Simulation summary

With harmonic transition-state theory on r2SCAN+rVV10//rev-vdW-DF2, we obtain for the reaction MoH2(Cp)* → MoH(Cp)* + H* on Si-terminated Mo3Si(110) (remark: the same calculation in rev-vdW-DF2 missed its lab check on barriers) a log10(k<sub>f</sub>/s⁻¹) at 200 °C of 11.4, a log10(k<sub>f</sub>/s⁻¹) at 300 °C of 11.7, a log10(k<sub>f</sub>/s⁻¹) at 400 °C of 11.9 and a log10 of the reverse rate constant in s⁻¹ at 300 °C, per site at unit coverages of 11.1.
With r2SCAN+rVV10, we obtain for the reaction Ru(EtCp)(dmpd) → C14H19Ru* + H* (by C-H scission; Ru(EtCp)(dmpd) = (2,4-dimethylpentadienyl)(ethylcyclopentadienyl)ruthenium) on bare Ru(0001) (1.01 nm² cell) (remark: this method missed its lab check on barriers; a lower path may exist) a saddle-point energy relative to the isolated reactants of -1.65 eV.
Calculations on the reaction SiH4(g) + Cl* → SiH3* + HCl(g) (exchange with a surface group; the two bonds swap partners) at a surface Si atom on Si(001)-(2×1)-Cl surface (2.36 nm² simulation cell) with r2SCAN+rVV10 (remark: not checked against measurements; other bonds change too) yield a ΔE<sub>rxn</sub> from the separated reactants to the separated products of 0.61 eV and an energy of reaction from isolated reactants to adsorbed products, before any product desorbs of 0.71 eV.
With CCSD(T)//ωB97X-D3(BJ), we obtain for gaseous BCl2Br (name: bromodichloroborane) (remark: not checked against measurements) an adiabatic electron affinity of 0.65 eV and a VDE (anion) of 1.80 eV.
With HSE06 on r2SCAN geometries, we obtain for a Zn atom (bonded to 3 O and 1 H; to 4 O without the defect; 1.66 Å from the defect) at an O vacancy holding one H (charge +1; as H on metal; the missing O was bonded to 4 Zn; nearest metals Zn at 1.7 Å, Zn at 2.1 Å, Zn at 2.7 Å, Zn at 2.7 Å and Ga at 3.2 Å) in amorphous Ga-Zn oxide (Ga:Zn = 1:5) (remark: such values missed their lab check; a learned potential made the glass) a ⁶⁷Zn quadrupole coupling C_Q (eQV_zz/h) of 18.0 MHz.
With r2SCAN, we obtain for HfO<sub>2</sub> in the non-polar Pbcn phase with W substituting on 6.25% of cation sites and cation vacancies on 3.12% of cation sites compensating the charge (σ = 0, single SQS configuration, Hf<sub>29</sub>W<sub>2</sub>O<sub>64</sub>) (remark: not checked against measurements) an energy relative to the polar orthorhombic Pca2_1 phase of 2.6 meV per formula unit.
Calculations on the aluminum vacancy at a C15-structured Al<sub>2</sub>Ca surface with (311) orientation and an outermost Ca layer (unreconstructed surface, lowest-energy termination) with r2SCAN (remark: this method missed its lab check on pure metals' adatoms; a lower path may exist; this ideal face wouldn't be stable in equilibrium) yield an activation energy for migration across [0-11] of 1.75 eV and an E<sub>a</sub> of diffusion ⊥ [0-11], formation energy included, stoichiometric crystal at 300 °C of 2.01 eV.
Calculations on the gas-phase ion-pair formation e⁻ + SiMe2(SiMe3) → SiMe(SiMe3)⁺ + CH3⁻ + e⁻ with CCSD(T)//ωB97X-D3(BJ) (remark: not checked against measurements) yield a 0 K thermochemical limit for the reaction of 9.94 eV.